Computed values

Crystal; Symmetry; System; Theory; Remark; Result
TiVC; I41md; (110) surface plane, thickness t = 8.5 Å; DFT-r2SCAN; -; surface energy 2.21 J/m2
LaCdIn2Al4; P4/mmm; -; DFT (LDA); -; density of states within about 0.4 eV of the Fermi level 0.402 states/eV per atom
SrRhGa; P4/nmm; (100) surface plane, thickness t = 4.4 Å; DFT-PBEsol; doubtful; density of states within about 0.2 eV of the Fermi level 0.666 states/eV per atom
Pt5In; C2/m; -; PET-MAD-S 1.6 (machine-learned potential); -; volume 16.0 Å³/atom
Y6RuSb2; P-62m; Ru_i[0], 27 atoms per supercell, pure elements as reference; DFT-r2SCAN; -; formation energy 0.37 eV
La2Cu2O5; Pbam; Nb substituting for La, 1 in 8; TM; -; density of states within about 0.4 eV of the Fermi level 0.221 states/eV per atom
ordered In0.5Ga0.5P0.5Sb0.5; Cm; (010) surface plane, thickness t = 4.2 Å; DFT-HSE06; -; ionization energy 5.52 eV
FeCoNiAu3; Pm; -; DFT-HSE06; -; net magnetic moment 1.07 μB/atom
CaFeTaO5; C2/c; -; PBEsol+DMFT; -; "largest lasting moment of a d shell in the paramagnet 4.634 μB; largest instantaneous moment of a d shell 4.668 μB"
Na2CdSnCl6; R3; Sn_Na[0] (site 2 of 2), supercell of 30 atoms; DD-RSH-CAM; doubtful: the cell may not be fully relaxed; "calculated widest gap near the Fermi level 3.007 eV; largest spin moment on one atom 0.302 μB"
ordered Zr0.5Ti0.5MoC2; C2/m; (010) surface plane, thickness t = 6.2 Å; DFT-PBEsol; -; density of states within about 0.2 eV of the Fermi level 0.543 states/eV per atom
Hf2NbTe6; C2/m; -; rVV10; -; volume 30.7 Å³/atom